GGA-PBEsol predicts that AlBa2PSi (space group P-1) has a cell length a of 4.322 Å, a lattice constant b of 7.892 Å and a lattice parameter c of 9.550 Å.
r²SCAN gives intermetallic YHfPt6 (space group P4/mmm) a cell length a of 4.052 Å and a lattice parameter c of 8.099 Å.
HSE predicts that As substituting for S (next to 4 Bi) in SrBi2S4 (space group Cmcm) (6.25% As) has a cell length a of 4.059 Å, a lattice constant b of 13.34 Å, a lattice parameter c of 13.73 Å, a ⟨d⟩ from the doped site to its 4 NNs of 2.915 Å and a volumetric strain based on volume per atom of 1.464 %.
r²SCAN gives P replacing C in Ti3TaC (titanium tantalum carbide) (space group C2/m) (1/6 substitution) a cell length a of 9.811 Å, a lattice constant b of 4.365 Å, a lattice parameter c of 7.969 Å, a ⟨d⟩ from the doped site to its 6 NNs of 2.339 Å and a volumetric strain based on volume per atom of 2.389 %.